With HSE06, we obtain for tetragonal Ag3RuSc4(110) surface (P4/mmm, No. 123) (thickness t = 9.2 Å) a vacuum work function of 3.61 eV.
With vdW-DF-cx, we obtain for hexagonal Br2HK(11-20) surface (P63/mmc, No. 194) (thickness t = 10.2 Å) an electron affinity χ of 1.46 eV.
Calculations on tetragonal TaTi (P4/mmm, No. 123) with r2SCAN yield a D(E) averaged from about 0.4 eV below to about 0.4 eV above EF of 1.610 states/eV per atom.
With HSE06, we obtain for zirconium at the tungsten position (Zr_W) in hexagonal CN2VW2 (P-6m2, No. 187) (1 out of 8) an energy of substitution of -1.77 eV.
Calculations on hexagonal BC3Fe6Ho2 (P-6m2, No. 187) with r2SCAN (remark: doubtful: it relaxed to a cell whose proportions differ from the given one's by over 8%) yield a D(E) averaged from about 0.4 eV below to about 0.4 eV above EF of 0.969 states/eV per atom, a spin polarization near EF of -69.82 %, a maximum atom-resolved spin moment of 3.519 Bohr magnetons and a mixing enthalpy with respect to P6/mmm HoFe3B2 and P6/mmm HoFe3C2 of 4.845 meV atom⁻¹.
Calculations on arsenic at the oxygen position (AsO) (next to 1 Fe) in orthorhombic FeO8SbSr4 (Cmmm, No. 65) (1 out of 16) with SCAN+rVV10 (remark: not the ground state) yield a net magnetic moment of the simulation cell (spin only) of 9 Bohr magnetons and a maximum atom-resolved spin moment of 4.072 Bohr magnetons.
Experimentally, undoped CaSnO3 (perovskite, Pnma) has an optical gap of 4.44 eV. With PBEsol, we obtain for a neutral Sn interstitial in CaSnO3 (P21/c) (40-atom cell) a calculated maximum bandgap in the neighbourhood of the Fermi energy of 0.954 eV and a calculated occupied-unoccupied gap of 0.743 eV.
Calculations on the (110) surface of Nb4Mo3Cr (P4/mmm) (4.5 Å film) with HSE12 (remark: doubtful: it includes the strain energy of another functional's geometry) yield a surface formation energy of 2.55 J/m^2.
Calculations on a neutral tellurium vacancy (VTe) (site 1 of 2) in tetragonal SbSc4Te3 (I4/mmm, No. 139) (pure-element reservoirs, 32-atom supercell) with PBEsol yield a formation enthalpy of 3.51 eV.
Calculations on vanadium at the cobalt position in L12-ordered CoPt3 (1 out of 8) with WC yield a D(E) averaged from about 0.4 eV below to about 0.4 eV above EF of 1.321 states/eV per atom, a spin polarization near EF of -40.06 %, a net magnetic moment of the simulation cell (spin only) of 18.4 Bohr magnetons and a maximum atom-resolved spin moment of 1.976 Bohr magnetons.
With HSE12+SOC, we obtain for monoclinic BiFO3S(010) surface (P21/m, No. 11) (thickness t = 7.1 Å) an ionization energy of 7.46 eV.
With PBE0@PBE, we obtain for the (010) surface of Ge6TeSe5 (Cm) (11.9 Å film) a calculated bandgap energy of 1.87 eV.
Calculations on neutral antisite arsenic on the gallium sublattice (AsGa) (site 3 of 3) in orthorhombic Al2As7Ga5 (Imm2, No. 44) (pure-element reservoirs, 28-atom supercell) with LDA (remark: doubtful: it includes the strain energy of another functional's geometry) yield a formation enthalpy of 1.88 eV.
With PBEsol, we obtain for chlorine at the oxygen position (ClO) (site 1 of 2) in 6H-barium ruthenate (1 out of 18) a D(E) averaged from about 0.4 eV below to about 0.4 eV above EF of 0.665 states/eV per atom.
Calculations on a neutral indium vacancy (VIn) (site 1 of 3) in monoclinic indium monotelluride (InTe) (C2/m, No. 12) (36-atom supercell, In-rich conditions) with MACE-MPA-0+D3(BJ) (machine-learned potential) yield a formation enthalpy of 1.95 eV.
With SCAN+rVV10, we obtain for a neutral carbon vacancy (VC) (site 2 of 3) in rhombohedral C5Hf8N3 (R-3m, No. 166) (pure-element reservoirs, 32-atom supercell) (remark: doubtful: it includes the strain energy of another functional's geometry) a formation enthalpy of 2.12 eV.
Calculations on tetragonal CNNbTi(110) surface (I41md, No. 109) (thickness t = 4.6 Å) with BEEF-vdW yield a D(E) averaged from about 0.2 eV below to about 0.2 eV above EF of 0.534 states/eV per atom.
Calculations on potassium at the yttrium position (KY) (8-fold site) in hexagonal Ge3Y5 (P63/mcm, No. 193) (1 out of 20) with PBEsol yield a D(E) averaged from about 0.4 eV below to about 0.4 eV above EF of 0.580 states/eV per atom.
With r2SCAN, we obtain for the (0001) surface of TaNi3 (P63/mmc) (8.5 Å film) a calculated bandgap energy of 0.00 eV.
With HSE06@PBE, we obtain for trigonal HgTe3Zn2(11-20) surface (P3m1, No. 156) (thickness t = 6.6 Å) a calculated bandgap energy of 2.07 eV.
With HSE06, we obtain for lead at the aluminum position (PbAl) (12-fold site) in tetragonal Al5CaRh (P4/mmm, No. 123) (1 out of 20) an energy of substitution of 0.05 eV.
With PBEsol, we obtain for Pt7Zn2 (P-31m) a Debye temperature (elastic) of 281.1 K.
Calculations on gallium at the lithium position (GaLi) in ferroelectric lithium tantalate (1 out of 8) with HSE06 (remark: doubtful: it includes the strain energy of another functional's geometry) yield an energy of substitution of 5.26 eV.
Calculations on the (100) surface of Hf2Al (I4/mcm) (13.5 Å film) with HSE06 yield a calculated bandgap energy of 0.00 eV.
With PBEsol, we obtain for the (10-10) surface of C14 Laves phase ScTc2 (P63/mmc) (4.5 Å film) a surface formation energy of 2.49 J/m^2.
With optPBE-vdW, we obtain for a neutral manganese vacancy (VMn) (site 4 of 5) in tetragonal CoFeMn14 (P4/mmm, No. 123) (32-atom simulation cell) (remark: doubtful) a D(E) averaged from about 0.4 eV below to about 0.4 eV above EF of 1.594 states/eV per atom, a spin polarization near EF of 16.80 %, a net magnetic moment of the simulation cell (spin only) of 53.93 Bohr magnetons and a maximum atom-resolved spin moment of 2.842 Bohr magnetons.
With GAM, we obtain for WC-type molybdenum monocarbide a D(E) averaged from about 0.4 eV below to about 0.4 eV above EF of 0.238 states/eV per atom.
With HSE12, we obtain for tantalum at the zirconium position (TaZr) in tetragonal SnTiZr2 (P4/mmm, No. 123) (1 out of 16) a D(E) averaged from about 0.4 eV below to about 0.4 eV above EF of 0.773 states/eV per atom.
With r2SCAN, we obtain for monoclinic Cd3Mg2Se2Te3(010) surface (Cm, No. 8) (thickness t = 8.9 Å) an ionization energy of 5.90 eV.
With r²SCAN+rVV10, we obtain for monoclinic CsLiPbSe2(001) surface (C2/m, No. 12) (thickness t = 9.8 Å) an ionization energy of 3.99 eV.
Calculations on nitrogen at the carbon position (NC) in trigonal C2Sc3 (P-3m1, No. 164) (1 out of 14) with AM05 yield a D(E) averaged from about 0.4 eV below to about 0.4 eV above EF of 0.467 states/eV per atom.
Calculations on trigonal RuZn2Zr3(10-10) surface (P-3m1, No. 164) (thickness t = 12.0 Å) with PBEsol yield a surface formation energy of 1.83 J/m^2.